LC-ωPBE-D3(BJ)/SMD//B3LYP-D4 with no outer waters run on aqueous [WO2F3(OH)]²⁻/[WOF3(OH)2]²⁻ couple with H⁺ uptake (remark: the same calculation in ωB97M-V/SMD missed its lab check; the method's mean absolute error on like measurements is 0.44 V) finished: standard reduction potential vs. SHE = -0.40 V
PBE0-D3(BJ)/SMD//B3LYP-D4 with no outer waters and a literature proton hydration energy run on the aqueous half-reaction [Fe(C10H12N2O8)(H2O)]⁻ + e⁻ ⇌ [Fe(C10H12N2O8)]²⁻ + H2O, ligand, in any protonation state: ethylenediaminetetraacetate (remark: the same calculation in ωB97M-V/SMD missed its lab check; the method's mean absolute error on like measurements is 0.38 V) finished: standard reduction potential vs. SHE = 0.03 V
r2SCAN-D4/SMD//B3LYP-D4 with 12 explicit outer waters run on the aqueous half-reaction [As(C6H4O2)(OH)4]⁻ + 2 e⁻ ⇌ [AsO2(C6H4O2)]³⁻ + 2 H2O, ligand, in any protonation state: catecholate (remark: the method's mean absolute error on like measurements is 0.30 V) finished: standard reduction potential vs. SHE = -0.38 V
PBE0-D3(BJ)/SMD//B3LYP-D4 with no outer waters and a literature proton hydration energy run on aqueous redox pair [Cu(H2P2O7)(H2O)5] / [Cu(H2P2O7)(H2O)2]⁻ + 3 H2O, ligand, in any protonation state: pyrophosphate (remark: the same calculation in ωB97M-V/SMD missed its lab check; the method's mean absolute error on like measurements is 0.38 V) finished: standard reduction potential vs. SHE = 0.29 V
ωB97M-V/C-PCM//B3LYP-D4 with no outer waters and a literature proton hydration energy run on the aqueous half-reaction [WO2F4]²⁻ + e⁻ ⇌ [WO2F4]³⁻ (remark: the same calculation in ωB97M-V/SMD missed its lab check) finished: standard reduction potential vs. SHE = -2.22 V
ωB97M-V/C-PCM//B3LYP-D4 with no outer waters and a literature proton hydration energy run on the aqueous half-reaction [TiF2(OH)3(H2O)]⁻ + e⁻ ⇌ [TiF2(OH)3(H2O)]²⁻ (remark: the same calculation in ωB97M-V/SMD missed its lab check) finished: standard reduction potential vs. SHE = -1.63 V
r2SCAN-D4/SMD//B3LYP-D4 with 12 explicit outer waters run on aqueous [VOF5]²⁻/[VF5(OH)]²⁻ couple with H⁺ uptake (remark: the method's mean absolute error on like measurements is 0.30 V) finished: standard reduction potential vs. SHE = 0.30 V
ωB97M-V/SMD//B3LYP-D4 with 12 explicit outer waters run on half-reaction [Sn(C6H5O7)(OH)2(H2O)]⁻(aq) + 2 H⁺(aq) + 2 e⁻ → [Sn(C6H5O7)(H2O)]⁻(aq) + 2 H2O, ligand, in any protonation state: citrate (remark: the method's mean absolute error on like measurements is 0.19 V) finished: standard reduction potential vs. SHE = 0.05 V
ωB97M-V/SMD//B3LYP-D4 with 12 explicit outer waters run on one-electron reduction of aqueous [Cu(CH5N)(H2O)5]²⁺ to [Cu(CH5N)(H2O)3]⁺ and 2 H2O, ligand, in any protonation state: methylamine (remark: the method's mean absolute error on like measurements is 0.19 V) finished: standard reduction potential vs. SHE = 0.18 V
ωB97M-V/C-PCM//B3LYP-D4 with no outer waters run on the aqueous half-reaction [TiOF(H2O)4]⁺ + H⁺ + e⁻ ⇌ [TiF(OH)(H2O)4]⁺ (remark: the same calculation in ωB97M-V/SMD missed its lab check) finished: standard reduction potential vs. SHE = 0.28 V
r2SCAN-D4/SMD//B3LYP-D4 with no outer waters run on aqueous [VO2F2(OH)]²⁻/[VOF2(OH)2]²⁻ couple with H⁺ uptake (remark: the same calculation in ωB97M-V/SMD missed its lab check; the method's mean absolute error on like measurements is 0.26 V) finished: standard reduction potential vs. SHE = 0.18 V
r2SCAN-D4/SMD//B3LYP-D4 with 12 explicit outer waters run on aqueous half-reaction [Mn(NH3)5(H2O)]³⁺ + e⁻ → [Mn(NH3)5(H2O)]²⁺ (remark: the method's mean absolute error on like measurements is 0.30 V) finished: standard reduction potential vs. SHE = 0.40 V
PBE0-D3(BJ)/SMD//B3LYP-D4 with 12 explicit outer waters run on electrode reaction [Cu(C4H2O4)(H2O)3](aq) + e⁻ → [Cu(C4H2O4)(H2O)3]⁻(aq), ligand, in any protonation state: maleate (remark: the method's mean absolute error on like measurements is 0.19 V) finished: standard reduction potential vs. SHE = 0.06 V
ωB97M-V/SMD//B3LYP-D4 with 12 explicit outer waters run on aqueous [VOF(OH)(H2O)3]⁺/[VOF(OH)(H2O)3] redox couple (remark: the method's mean absolute error on like measurements is 0.19 V; a structure keeps a stray imaginary mode) finished: standard reduction potential vs. SHE = 1.15 V
r2SCAN-D4/SMD//B3LYP-D4 with 12 explicit outer waters run on the aqueous half-reaction [WO2F2(OH)2]²⁻ + e⁻ ⇌ [WO2F2(OH)2]³⁻ (remark: the method's mean absolute error on like measurements is 0.30 V; a structure keeps a stray imaginary mode) finished: standard reduction potential vs. SHE = -1.71 V
r2SCAN-D4/SMD//B3LYP-D4 with no outer waters and a literature proton hydration energy run on electrode reaction [TiF2(OH)2(H2O)2](aq) + e⁻ → [TiF2(OH)2(H2O)2]⁻(aq) (remark: the same calculation in ωB97M-V/SMD missed its lab check; the method's mean absolute error on like measurements is 0.26 V) finished: standard reduction potential vs. SHE = -1.52 V